First-principles data

Compound, Space group, System, Method, Average hole effective mass (G0W0) [m_e]
AlBiTeZn, R3m, "start: r²SCAN, carriers: holes", "G0W0 from r2SCAN, with spin-orbit coupling where it matters, averaged at 300 K, over all directions", 0.13
As3Ir4Sb9, R3, "start: r²SCAN, carriers: holes", "G0W0 from r2SCAN, with spin-orbit coupling where it matters, averaged at 300 K, over all directions", 0.11
AsNbO10WZr, P4_2, "start: r²SCAN, carriers: holes", "G0W0 from r2SCAN, with spin-orbit coupling where it matters, averaged at 300 K, over all directions", 0.66
zirconium triselenide (ZrSe3), P2_1/m, -, "G0W0 from r2SCAN, with spin-orbit coupling where it matters, averaged at 300 K, over all directions", 0.64
AsCd2Ge2P3, C2, "start: r²SCAN, carriers: holes", "G0W0 from r2SCAN, with spin-orbit coupling where it matters, averaged at 300 K, over all directions", 0.30
PbS3SeSr3, P4/mmm, -, "G0W0 from r2SCAN, with spin-orbit coupling where it matters, averaged at 300 K, over all directions", 0.16
P8RuTh, P-31c, "start: r²SCAN, carriers: holes", "G0W0 from r2SCAN, with spin-orbit coupling where it matters, averaged at 300 K, over all directions", 0.97
CdInSbTe, R3m, "start: r²SCAN, carriers: holes", "G0W0 from r2SCAN, with spin-orbit coupling where it matters, averaged at 300 K, over all directions", 0.23
AlGeO3, P2_1/c, -, "G0W0 from r2SCAN, with spin-orbit coupling where it matters, averaged at 300 K, over all directions", 3.43